Task: estimate the RPBE result for the MgNi14In4SbN4(001) surface (P21/m).
Answer: E_ads(O) from RPBE 0.16 eV, CO adsorption energy using the revised PBE functional of Hammer, Hansen and Nørskov -1.41 eV and RPBE adsorption energy of O relative to that of CO 1.57 eV

Q: What does DFT-PBEsol give for MoBe2 (Fd-3m)?
A: The atomic volume is 10.2 Å³/atom.

Q: What does r²SCAN, from the Fermi surface give for Cr3SnC6SbTe2 (P3m1)?
A: The mean intraband plasma frequency is 2.92 eV.

Q: What does the study of a defect in HSE06 (with r²SCAN's lattice and size correction) give for a H interstitial defect in LaB3C3 clathrate?
A: The H⁺ interstitial formation energy at the valence band edge with respect to gas-phase H2 (HSE06 hybrid functional) is 2.46 eV.

Q: What does DFT-r2SCAN give for Mn5Si3-type pentatitanium trisilicide?
A: The net magnetic moment μ is 0.00 μB/atom.

Task: estimate the DFT-r2SCAN result for Mo4InB4 (Immm).
Answer: net magnetic moment μ 0.00 μB/atom

Task: estimate the DFT-r2SCAN result for LaO(O2) (Cmcm).
Answer: ΔEf -2.30 eV atom⁻¹

Q: What does r²SCANh give for SrBi2O4 (I4/mmm)?
A: The calculated band gap is 1.35 eV.

Q: What does r²SCAN+rVV10 give for MgInSnAs3 (Imm2)?
A: The net magnetic moment μ is 0.00 μB/atom.

Q: What does r²SCAN+rVV10 give for Be3TeSe2 (Cmc21)?
A: The effective hole mass mh* along the direction of largest mass is 1.04 mₑ, the separation ΔE between the top valence band and the next lower band at the hole band edge is 0.04 eV, the minimum energy spacing between the highest and second-highest valence bands near the band edge is 0.00 eV and the energy separation between the VBM and the opposite-spin valence band edge is 0.00 eV.

Q: What does DFT-r2SCAN give for NaMg6Hf6VB28 (P6/m)?
A: The ΔEf is -0.54 eV atom⁻¹.

Task: estimate the DFT-HSE06 result for BaGaSbO (P63mc).
Answer: calculated band gap 1.66 eV

Q: What does DFT-r2SCAN give for the MgRh2Ga(10-12) surface (P63/mmc)?
A: The surface energy per unit area is 1.49 J/m2.

Q: What does RPBE give for the Mg2Zr3Sn3N(10-10) surface (P63/mcm) (slab: large)?
A: The E_ads(H) from RPBE is -0.23 eV.

Task: estimate the EOM-CCSD result for rutile magnesium fluoride.
Answer: EOM-CCSD average energy of the F-centre absorption band 5.67 eV, EOM-CCSD excitation energy of the lowest F-center sub-band 5.48 eV and F-band splitting from EOM-CCSD 0.38 eV

Task: estimate the the study of a defect (r²SCAN, against HSE06's band edges) result for a Be substitutional on Al in Y2Al25N27 (F222).
Answer: formation energy of the dopant with the Fermi level at midgap 1.11 eV